When an In atom (bonded to 4 O and 1 H; to 6 O without the defect; 2.17 Å from the defect) at an O vacancy holding two H (charge 0; as two H on metals; the missing O was bonded to 2 In and 1 Ga; nearest metals Ga at 1.9 Å, In at 2.3 Å, In at 2.3 Å, In at 3.5 Å and Zn at 4.0 Å) in low-density a-InGaZnO4 (ρ = 4.75 g/cm³) is calculated with r2SCAN (remark: not checked against measurements; a learned potential made the glass; with the core hole its sign may differ), the initial-state In 1s core-level shift (CLS) from the mean In binding energy in the defect-free film is 0.43 eV and the initial-state chemical shift of the In 1s XPS binding energy from the same atom's defect-free value is 0.55 eV.
When wurtzite GaN alloyed with Sc at 33.3% of the cation sites ((0001) film at 0% biaxial strain, one quasi-random Ga32Sc16N48 cell) is calculated with LDA (remark: not checked against measurements), the kt^2 is 10.8 %.
We ran B3LYP-D4/C-PCM with no outer waters on [Ru(NH3)5(H2O)]³⁺(aq) (octahedral, doublet) and found that its length of the O–H bond to the most positive H atom is 0.973 Å, its zero-point energy is 585.5 kJ/mol and its CN of Ru is 6.
We ran HSE06 ΔSCF on r²SCAN+rVV10 geometries on a surface Si atom (bonded to 3 N, and to O of the adsorbate; 0.3 Å below the adsorbate-free surface's top heavy atom) beside intact adsorbed acetylacetone (enol) on bare (0001) face of beta-Si3N4 (coverage 0.67 per nm²) (remark: its lab check passed, but had no case like this; the surface is metastable, as it has a lower form; at best metastable, as a reacted form is lower) and found that its EB(Si 2p3/2) (adsorbate-free surface E_vac = 0, calibrated to one experimental line) is 107.99 eV and its XPS chemical shift of Si 2p3/2 from the substrate component is 1.17 eV.
We ran ωB97M-V/SMD//B3LYP-D4 with no outer waters on [FeF(H2O)5]+ in water (octahedral, quintet) and found that its HOMO energy is -8.481 eV, its LUMO energy level (E_LUMO, potentially a diffuse state) is 0.401 eV, its continuum solvation energy is -459.4 kJ/mol and its dipole moment relative to the centre of mass is 17.17 D.
We ran r²SCAN+rVV10 on XeF2(ads) on surface-fluorinated monoclinic-phase HfO2(-111) with 18.3 F per 100 Å² (coverage 0.76 per nm², intact) (remark: the surface is metastable, as it has a lower form; a bond of the surface opens) and found that its shortest interfacial F-Hf bond, adsorbate F to substrate Hf is 2.19 Å and its largest-magnitude change in Xe-F bond length on adsorption (signed) is 0.138 Å.
When interstitial Cu at the Σ19 (331)[1-10] symmetric tilt grain boundary in diamond-cubic Si (charge +1, one solute atom per 0.97 nm²) is calculated with HSE06 (remark: not checked against measurements; no finite-size charge correction), the min E_seg vs. interstitial solute in bulk Si (E_seg < 0: segregation favored) is -0.29 eV.
We ran CCSD(T)//ωB97X-D3(BJ) on the gas-phase electron-impact dissociative ionization e + NbOBr → NbBr⁺ + O + 2e (remark: not checked against measurements; some of this molecule's thresholds have a large triples correction) and found that its thermochemical threshold Eth(0 K) is 14.75 eV.
When the reaction CH3* + H* → CH2* + H2(g) (elimination from an adsorbed fragment; the group's H leaves with the other site's H) at two bonded surface atoms (Ga-CH3 and N-H) on otherwise bare GaN(10-10) (1.32 nm² cell) is calculated with HSE06-D3(BJ)//r²SCAN+rVV10 (remark: not checked against measurements; other bonds change too), the ΔE to the non-interacting products (reaction energy) is 2.84 eV, the reaction energy to the adsorbed products, before desorption is 2.76 eV and the energy of desorption of the gaseous product is 0.09 eV.
When lone potassium adatom on suspended monolayer 1H-MoS2 with a molybdenum monovacancy is calculated with r²SCAN+rVV10 (remark: not checked against measurements), the penetration barrier through the sheet from the landing site is 2.76 eV.
We ran rev-vdW-DF2 on SiH(CH3)3* on Ir(111) (remark: this method missed its lab check on binding energies) and found that its adsorption free energy in the harmonic approximation at 200 °C and 10 Pa is 0.62 eV, its adsorption free energy in the harmonic approximation at 300 °C and 10 Pa is 0.84 eV and its adsorption free energy in the harmonic approximation at 400 °C and 10 Pa is 1.05 eV.
We ran PBEsol on SrSnO3 (perovskite) ((111) film at -2% biaxial strain, space group P21/c, pseudocubic axes a ≤ b ≤ c) (remark: the same calculation in PBEsol on the r2SCAN+rVV10 structure missed its lab check) and found that its electronic contribution to the permittivity along a is 4.39, its bb component of the electronic dielectric tensor is 4.41 and its optical-frequency dielectric constant for E ∥ c is 4.41.
When the second transition state of Si-O bond breaking during aqueous etching of SiO2 with NH3 (modeled by the Si(OH)2F-OSiH3 cluster) (3 further explicit waters, etchant at 1 mol/L, associative path; at this point: Si-O forms) is calculated with ωB97M-V/SMD//B3LYP-D4, the WBI(Si–O_leaving) is 0.62, the IAO net charge q(Si) of the central atom is 1.90 e, the net atomic charge of the leaving O from IAO population analysis is -1.00 e and the Wiberg index for the partially formed Si-O bond is 0.05.
When the gas-phase dissociative electron attachment e⁻ + SiMe3(CH2Ph) → SiMe3 + CH2Ph⁻ is calculated with B2GP-PLYP-D3(BJ)//ωB97X-D3(BJ) (remark: not checked against measurements), the thermochemical threshold Eth(0 K) is 2.58 eV.
When a V_O filled by two H in amorphous In-Ga-Zn-O, In:Ga:Zn = 5:1:3 (mean over sites) is calculated with HSE06 (relaxed in HSE06) (remark: a learned potential made the glass; not checked against measurements; a larger cell would probably lower r2SCAN's barrier at most sites), the lowest energy barrier for converting two metal-bonded hydrogen atoms into one metal-bonded hydrogen and a hydroxyl group in a single hop (charge state 0) is 1.37 eV and the lowest activation energy Ea for forming H2 from two metal–hydrogen bonds in one step (charge 0) is 1.13 eV.
We ran r2SCAN on S substituting for Ru at the Σ3 (112)[1-10] symmetric tilt grain boundary in CsCl-type RuAl (one solute atom per 0.87 nm²) (remark: not checked against measurements; the host has moments that may be an artifact) and found that its E_seg at the most stable segregation site, relative to a substitutional site in bulk RuAl (negative if bound) is -0.97 eV.
We ran one-shot HSE06 on r²SCAN+rVV10 orbitals and geometries on a freestanding Hf0.5Zr0.5O2 membrane with (001) faces and 4 cation layers, derived from the tetragonal P42/nmc polymorph (indexed on a 3.6 × 3.6 × 5.2 Å cell, Hf and Zr in alternate planes, with 2 H2O taken up on each face per 26 Å² cell) (remark: not checked against measurements; it may have no barrier to the lower form; only metastable) and found that its energy with respect to the bulk monoclinic (P21/c) phase and isolated H2O at 0 K is 176.2 meV per cation.
When the gas-phase electron-impact dissociative ionization e + NiCl2 → NiCl⁺ + Cl + 2e is calculated with CCSD(T)//ωB97X-D3(BJ) (remark: not checked against measurements), the thermochemical threshold Eth(0 K) is 13.10 eV.
We ran B3LYP-D4/C-PCM on the second transition state in the aqueous cleavage of the B-N bond of B(OH)2-NHBH2 (a cluster model of boron nitride) by HF2⁻ (3 further explicit waters, etchant at 1 mol/L, associative path; at this point: H transfer) and found that its B–N distance to the leaving group is 1.587 Å and its magnitude of the imaginary vibrational frequency is 680 cm^-1.
When an adlayer of CO on Co(0001) (0.85 nm² cell) is calculated with rev-vdW-DF2 (remark: not checked against measurements), the ΔE_ads per adsorbate (mean, 14.1 nm^-2, negative = exothermic) is -1.51 eV.
When [TiF3(H2O)3] + F⁻ = [TiF4(H2O)2]⁻ + H2O in water is calculated with ωB97M-V/C-PCM//B3LYP-D4 with no outer waters (remark: the same calculation in ωB97M-V/SMD missed its lab check), the log₁₀ K_bind (25 °C) is 14.8.
We ran r2SCAN on slip by 1/2[1-10] on (111) in InAs [F-43m] (in the shuffle set, with 2×10²⁰ free electrons per cm³) (remark: not checked against measurements) and found that its unstable SFE with both in-plane and out-of-plane relaxation is 748 mJ/m² and its normalized displacement at the GSFE curve maximum, with sideways relaxation also allowed is 0.5.
When polar orthorhombic (Pca21) Hf0.5Zr0.5O2 with Ca on 3.12% of the cation sites, compensating vacancies on 1.56% of the O sites and uncompensated vacancies on 3.12% of the O sites (stress-free, one quasi-random Zr16Hf15CaO61 cell, single domain, axis 1 the long one and 3 along the polarization as counted from fluorite) is calculated with LDA (remark: not checked against measurements), the piezoelectric modulus e33 is -1.38 C/m², the piezoelectric modulus e31 is -0.72 C/m², the piezoelectric modulus e32 is -1.29 C/m², the piezoelectric modulus e15 is 0.02 C/m² and the piezoelectric modulus e24 is 0.77 C/m².
We ran RPBE + defect scattering theory on a Mg substitutional (MgW) in W [Im-3m] (remark: spin-orbit coupling would change it) and found that its residual resistivity per atomic percent in the dilute limit is 5.90 μΩ cm per at.%.